We ran r2SCAN ΔSCF on r2SCAN+rVV10 geometries on a surface Co atom (bonded to 9 Co, and to Cl and Ta of the adsorbate; 0.1 Å above the adsorbate-free surface's top heavy atom; one of 2 alike) beside intact adsorbed TaCl5 on adsorbate-free Co (0001) facet (at a coverage of 1.19/nm²) (remark: its lab check passed, but had no case like this; its calibration, in a metal, may not carry over; about the mean of a spin-split line) and found that its core-level Co 2p3/2 binding energy (from the Fermi level, calibrated to one measured line) is 778.32 eV.
We ran r2SCAN ΔSCF on r2SCAN+rVV10 geometries on a surface Pt atom (bonded to 9 Pt, and to F of the adsorbate; 0.1 Å above the adsorbate-free surface's top heavy atom) beside adsorbed atomic F on adsorbate-free Pt (111) facet (at a coverage of 0.94/nm²) (remark: its lab check passed, but had no case like this) and found that its core-level Pt 4f7/2 binding energy (from the Fermi level, calibrated to one measured line) is 71.52 eV, its core-level Pt 4f7/2 binding-energy shift (relative to the substrate's own line) is 0.46 eV, its initial-state part of the Pt 4f7/2 shift (relative to the substrate's own line) is 0.36 eV and its final-state (screening) part of the Pt 4f7/2 shift (relative to the substrate's own line) is 0.10 eV.
When an O atom (bonded to 3 Ga; 2.86 Å from the defect) at an O vacancy holding two H (charge 0; as two H on metals; the missing O was bonded to 3 Ga; nearest metals Ga at 1.8 Å, Ga at 2.1 Å, Ga at 2.2 Å, Ga at 3.1 Å and Zn at 3.4 Å) in amorphous oxide of Ga and Zn in the atomic ratio 5:1 is calculated with DFT-r2SCAN (remark: not checked against measurements; a learned potential made the glass; with the core hole its sign may differ), the initial-state O 1s binding-energy shift (relative to its element's mean in the defect-free film) is -0.11 eV and the initial-state O 1s binding-energy shift (relative to the same atom without the defect) is 0.18 eV.
We ran DFT-HSE06 on an O vacancy plus H close to the interface between Al₂SiO₅ and the (0001) face of GaN (a-Al₂SiO₅/GaN(0001̄) N-face, interface 2, 1.1 Å into the a-Al₂SiO₅) (remark: one site in one model; shallow levels aren't counted; the passivant doesn't stay bonded at the defect; includes a wider rearrangement of the stack; its depth differs with its charge) and found that its stable charge with the Fermi level at the VBM of GaN is 3 e and its stable charge with the Fermi level at the CBM of GaN is 1 e.
We ran PBEsol ΔSCF on r2SCAN+rVV10 geometries on a C atom (bonded to 3 H and N; one of 10 alike) of intact adsorbed Ta(NMe2)5 on a-Al₂O₃ with OH coverage of 7.2 nm⁻² (at a coverage of 0.45/nm²) (remark: its lab check passed, but had no case like this; one small patch, and a learned potential made the glass; the surface is metastable, as it has a lower form; partly dissociated, with a bond stretched by over 18%; at best metastable, as a reacted form is lower; a bond of the surface opens) and found that its core-level C 1s binding energy (from the vacuum level of the adsorbate-free surface, calibrated to one measured line) is 290.24 eV.
When an ordered alloy formed by replacing 1 out of every 16 Ru atoms with Mo in Ru [P6₃/mmc] (neutral Ru₁₅Mo supercell, space group P6̄m2, uniaxial tension along [0001], all other stress components relaxed) is calculated with DFT-r2SCAN, the volume change (at 1% tensile strain) is 0.5 %, the volume change (at 2.5% tensile strain) is 1.4 %, the volume change (at 5% tensile strain) is 2.9 %, the volume change (at 7.5% tensile strain) is 4.6 %, the volume change (at 8.8% tensile strain) is 5.4 % and the volume change (at 10% tensile strain) is 6.3 %.
When a Zn atom (with a share of the trapped electrons; neighbours O at 2.02, 2.02 and 2.07 Å; nearest metal Ga at 2.44 Å; 1.59 Å from the defect) at an O vacancy (charge 0; the missing O was bonded to 1 Ga and 3 Zn; nearest metals Ga at 1.5 Å, Zn at 1.6 Å, Zn at 2.7 Å, Zn at 2.8 Å and Zn at 3.1 Å) in amorphous oxide of Ga and Zn in the atomic ratio 1:5 is calculated with HSE06 on r2SCAN geometries (remark: such values missed their lab check; a learned potential made the glass), the quadrupole coupling C_Q of ⁶⁷Zn is -18.7 MHz and the field-gradient asymmetry η is 0.37.
We ran optB86b-vdW on r2SCAN geometries on Hf migration by the vacancy mechanism in Nb [Im-3m] (on Nb's site, paired with a vacancy of Nb) (remark: the same calculation in r2SCAN missed its lab check on differences between solutes) and found that its activation energy of diffusion with equilibrium vacancies is 3.09 eV and its activation energy of diffusion at a fixed vacancy concentration is 0.29 eV.
We ran PBE0-D4//rev-vdW-DF2 on solid Ca(C14H23)2(thf) (C14H23 has SMILES CC(C)c1cc(C(C)C)c(C(C)C)[cH-]1) (C2/c molecular solid, 2 f.u. in each primitive cell, hypothetical packing borrowed from the analogous strontium compound) (remark: the same calculation in rev-vdW-DF2 missed its lab check on differences between like compounds; melting and decomposition are ignored; this method overstates metal-organics' vapor pressures, on average over tenfold) and found that its log10 of the vapor pressure in Pa (25 °C) is -5.5, its log10 of the vapor pressure in Pa (200 °C) is 3.5, its log10 of the vapor pressure in Pa (250 °C) is 4.9, its log10 of the vapor pressure in Pa (300 °C) is 6.1 and its sublimation temperature at a vapor pressure of 1 Torr is 434 K.
We ran ωB97X-D3(BJ) on the gas-phase oxidative addition Cu(hfac) + CH3CH2I → Cu(C2H5)(hfac)I (hfac: hexafluoroacetylacetonate) (remark: a species has a lower, rearranged form) and found that its Hirshfeld charge on the Cu in the product is 0.49 e.
When the transition state in the aqueous oxidation of the Ge-Ge bond of Ge(GeH3)2(OH)-GeH3 (a cluster model of germanium) by ClO⁻ (3 further explicit waters, etchant at 1 mol/L, one-step oxidation; at this point: 2 Ge-O bonds form, Ge-Ge breaks and O-Cl breaks) is calculated with ωB97M-V/SMD//B3LYP-D4, the Ge-Ge Wiberg bond order (bond to the leaving group) is 0.76, the intrinsic atomic orbital charge on the central Ge is 0.60 e, the intrinsic atomic orbital charge on the leaving Ge is 0.23 e and the Ge-O Wiberg bond order (forming bond) is 0.43.
We ran r2SCAN+rVV10//rev-vdW-DF2 on atomic Ni adsorbed on Si-terminated NiSi2(111) precovered with 7.8 Si per nm² (1.15 nm² cell) (remark: the same calculation in rev-vdW-DF2 missed its lab check on clean surfaces) and found that its formation energy (against Ni(s)) is -0.39 eV and its change in adsorption energy from the clean surface (positive if weaker) is -0.10 eV.
When a surface Ta atom (bonded to 5 N, and to S of the adsorbate; 0.7 Å below the adsorbate-free surface's top heavy atom) beside intact adsorbed H2S on bare cubic TaN(100), distorted (coverage 0.65 per nm²) is calculated with r2SCAN on r2SCAN+rVV10 geometries (remark: the thin slab distorts; the surface is metastable, as it has a lower form; at best metastable, as a reacted form is lower), the Bader charge of Ta (ground state) is 1.81 e and the Bader charge of Ta (with the core hole, counting its charge) is 1.31 e.
When CH₃CCH on Al-terminated NiAl(100) is calculated with rev-vdW-DF2 (remark: this method missed its lab check), the adsorption energy (negative if bound) is -2.89 eV and the formation energy (against CH4(g) and H2(g)) is 1.95 eV.
We ran ωB97M-V//ωB97X-D3(BJ) on the gas-phase dissociative ionization e⁻ + Cu(acac)(PMe3) → Cu(acac) + PMe3⁺ + 2 e⁻ (acac: acetylacetonato) (remark: not checked against measurements) and found that its thermochemical threshold energy at 0 K is 9.53 eV.
When an O atom (bonded to 3 Ga; 3.41 Å from the defect) at interstitial H (charge +1; as a hydroxyl; nearest metals Ga at 2.2 Å, Ga at 2.5 Å, In at 2.6 Å, Ga at 2.8 Å and Ga at 3.0 Å) in amorphous oxide of In and Ga in the atomic ratio 1:5 is calculated with LAK on r2SCAN geometries (remark: such values missed their lab check; a learned potential made the glass), the quadrupole coupling C_Q of ¹⁷O is 4.30 MHz.
When a 6-atom Nb cluster on Al(111) (unreacted with the surface) is calculated with r2SCAN+rVV10 (remark: this method missed its lab check; a larger cell may hold a lower, longer shape; rests on an intact structure that is metastable against reacting with the surface), the energy of the heaped or upright form less the flat-lying form is 0.26 eV.
We ran DFT-HSE06 on the Sr_Hf–Y_Hf pair in ordered Hf₀.₅Zr₀.₅O₂ [Pc] (polar orthorhombic phase, Hf and Zr in alternate (001) planes, charge 0, spin 1/2, about C1 symmetry, nucleus: Sr with 8 O at 2.34 to 2.86 Å, part of the defect, 2.45 Å from the atom with the most spin) (remark: a lower, rearranged state exists; the isotropic part lacks core polarization) and found that its isotropic ⁸⁷Sr hyperfine coupling a is 0.61 MHz and its axial ⁸⁷Sr hyperfine coupling b (A∥ = a + 2b) is -0.65 MHz.
When N on O's site in amorphous Ga-Zn oxide (Ga:Zn = 1:1) (at an O site originally bonded to Ga at 1.85 Å, Ga at 1.89 Å, Zn at 1.97 Å) is calculated with DFT-HSE06 (remark: a learned potential made the glass; not checked against measurements, and a related check on crystals missed; a single hole may be bound too weakly; one site in one model; includes a lasting rearrangement of the glass), the transition level below conduction band (0/-1) is 1.62 eV and the transition level above valence band (0/-1) is 1.21 eV.
We ran PBEsol ΔSCF on r2SCAN+rVV10 geometries on a C atom (in CH4GaO; bonded to 3 H and Ga) of the adsorbed product of the step O-GaMe2* + H2O → O-GaMe(OH)* + CH4 (earlier: GaMe3 binds at O-H and loses Me as CH4) on OH-terminated bixbyite In₂O₃(111) with a bridging OH density of 3.4 nm⁻² (at a coverage of 0.56/nm²) (remark: not checked against measurements; the product may have lower forms) and found that its core-level C 1s binding-energy shift (relative to C bonded to 3 H and Ga in gaseous GaMe3) is -1.17 eV.
When Rh_Cd in ordered Mg₀.₇₅Cd₀.₂₅Te [P4̄3m] (alloy with an ordered atomic arrangement) is calculated with r2SCAN+rVV10, the distance from the Rh atom to its nearest neighbour, Te (charge +1) is 2.62 Å, the displacement of the Rh atom from the lattice site (charge +1) is 0.02 Å, the distance from the Rh atom to its nearest neighbour, Te (charge 0) is 2.68 Å, the displacement of the Rh atom from the lattice site (charge 0) is 0.01 Å, the distance from the Rh atom to its nearest neighbour, Te (charge -1) is 2.68 Å and the displacement of the Rh atom from the lattice site (charge -1) is 0.27 Å.
We ran r2SCAN+rVV10//rev-vdW-DF2 on the elementary step ZrHF₃* → ZrF₃* + H* on D0₂₃-type ZrAl₃(110) with Al termination (remark: the same calculation in rev-vdW-DF2 missed its lab check) and found that its activation barrier from the adsorbed reactant is 0.80 eV.
When a Ge atom (bonded to 4 O at 1.72 to 1.74 Å; 4.9 Å into the amorphous GeO2 from the interface) in a stack of GeO₂/Ge(001) is calculated with PBEsol ΔSCF on HSE06 geometries (remark: atoms' shifts narrowly missed their lab check; one small model of the interface; includes this model's interface dipole), the core-level Ge 2p binding-energy shift (relative to the mean line inside the Ge) is 1.99 eV, the initial-state part of the Ge 2p shift (relative to the mean line inside the Ge) is 0.05 eV and the final-state (screening) part of the Ge 2p shift (relative to the mean line inside the Ge) is 1.94 eV.
We ran r2SCAN+rVV10 on a supported Zn_4 cluster on bare GaN(101̄0) (unreacted with the surface) (remark: this method missed its lab check) and found that its energy of the heaped or upright form less the flat-lying form is 0.90 eV.
We ran HISS on Zn on Hf's site near the interface of amorphous HfO2 on amorphous InGaZnO4 (1.3 Å into the amorphous HfO2 from interface 2, at a site bonded to 6 O) (remark: one site in one model; a metastable level in HSE06; includes a wider rearrangement of the stack; involves a charge at which the stack's own anions bond to each other; the same calculation in HSE06 missed its lab check) and found that its transition level above valence band of amorphous InGaZnO4 (+2/+1) is 2.34 eV, its transition level above valence band of amorphous InGaZnO4 (+1/0) is 1.97 eV and its transition level above valence band of amorphous InGaZnO4 (0/-1) is 2.82 eV.
We ran r2SCAN+rVV10 on the reaction O-SiH2(NEt2)* + NH3 → O-SiH(NH2)(NEt2)* + H2 (co-reactant's ligand exchange; following O-H* + SiH2(NEt2)2 → O-SiH2(NEt2)* + HNEt2; the grafted Si is bonded to one O of the surface) on hydroxylated α-cristobalite SiO₂(101) (single silanols, 4.9 OH/nm²) (lateral cell size 1.63 nm²) and found that its Si-N distance at the transition state (a bond that the reaction forms) is 1.88 Å, its H-O distance at the transition state (a bond that the reaction forms) is 1.72 Å, its H-H distance at the transition state (a bond that the reaction forms) is 1.02 Å, its N-H distance at the transition state (a bond that the reaction breaks) is 1.05 Å, its O-H distance at the transition state (a bond that the reaction breaks) is 1.19 Å and its Si-H distance at the transition state (a bond that the reaction breaks) is 1.96 Å.
When the Al_Si–Siᵢ pair in diamond cubic Si [Fd3̄m] (N↑ − N↓ equivalent to 1 μB at q = +2 and 0 μB at q = +1) is calculated with HSE06 + one-dimensional multiphonon theory (remark: it has rearranged away from the named sites; other routes probably dominate; such values missed their lab check badly, and real capture can be far faster), the direct multiphonon capture cross-section at 300 K (hole capture at charge +1) is 3.6e-24 cm², the direct multiphonon capture cross-section at 450 K (hole capture at charge +1) is 1.4e-23 cm², the direct multiphonon capture coefficient at 300 K (hole capture at charge +1) is 5.6e-17 cm³/s and the activation energy of the capture cross-section near 300 K (hole capture at charge +1) is 0.08 eV.
When the surface reaction CH₂CHCH(ads) + O(ads) → CH₂CCH(ads) + OH(ads) on Rh(100) is calculated with r2SCAN+rVV10//rev-vdW-DF2 (remark: the same calculation in rev-vdW-DF2 missed its lab check), the activation barrier from the separately adsorbed reactants is 1.34 eV.
When the wet-etch step in which HCl in water breaks the Zn-Se bond of the ZnSe cluster model Zn(OH)(H₂O)₂-SeH (explicit solvation by 3 extra waters, 1 molar etchant in preassociated form, bond from metal to entering group formed first) is calculated with PBE0-D3(BJ)/SMD//B3LYP-D4 (remark: this method missed its lab check; includes the metal's uptake of water; the metal may hold too few waters), the Gibbs energy of the reactant complex relative to the separated reactants (25 °C) is -66.1 kJ/mol, the Gibbs energy of the first transition state relative to the separated reactants (Zn-Cl forms, 25 °C) is -43.1 kJ/mol, the Gibbs energy of the intermediate relative to the separated reactants (with the bond whole and a new group other than water on the metal, 25 °C) is -81.2 kJ/mol, the Gibbs energy of the second transition state relative to the separated reactants (Zn-Se breaks, 25 °C) is -24.0 kJ/mol and the Gibbs energy of the product complex relative to the separated reactants (25 °C) is -27.7 kJ/mol.
We ran r2SCAN+rVV10 on the etch step (*Ge)2(*GeH)GeH + HCl(g) → (*Ge)2GeHCl + *GeH2 (HCl breaking the Ge-Ge dimer bond) on (2×1)-reconstructed Ge(100) surface with each dimer atom capped by a single H (1.28 nm² slab model) and found that its zero-point correction to the activation barrier (from the adsorbed state) is -0.07 eV and its zero-point correction to the adsorption energy before reaction is 0.03 eV.
When a bilayer of GaSe-type GaInTe2 (Te-In-Ga-Te from the bottom) on GaSe-type GaInTe2 (Te-Ga-In-Te from the bottom) with its upper layer shifted 5/12 of the cell's long diagonal from AbbA AccA stacking (sites lettered from the bottom, anions in capitals, AbbA BaaB is at 1/3) is calculated with r2SCAN+rVV10 (remark: not checked against measurements), the energy relative to AbbA BaaB stacking is 10.66 meV per unit cell and the interlayer spacing between the facing atomic planes is 3.528 Å.
When an In atom (bonded to 5 O at 2.09 to 2.27 Å) in amorphous oxide of In and Zn in the atomic ratio 1:5 (non-defective cell, melt-quench realization 3) is calculated with r2SCAN with semicore states (remark: such values missed their lab check, which had only other elements; a learned potential made the glass), the quadrupole coupling C_Q of ¹¹⁵In is -193 MHz.